DFT results

cubic diamond (carbon), Be_C–V_C complex, charge -1, spin 1/2, about Cs symmetry, nucleus: C with 3 C at 1.51 to 1.53 Å and 1 Be at 1.74 Å, 4.02 Å from the atom with the most spin by r2SCAN on HSE06 geometries (remark: in a test radical the isotropic part was over 25% off the all-electron value) => isotropic ¹³C hyperfine coupling a 42.0 MHz, axial ¹³C hyperfine coupling b (A∥ = a + 2b) 8.34 MHz